First-principles data

When the reaction Ru(C6H6)(chd)* → Ru(cyclo[CCHCHCHCHCH])(chd)* + H* on Ru(0001) precovered with 3.8 CO per nm² (1.59 nm² cell, chd: 1,3-cyclohexadiene) is calculated with rev-vdW-DF2 (remark: this method puts whole depositions too far uphill), the reaction energy with each species adsorbed separately is -2.31 eV.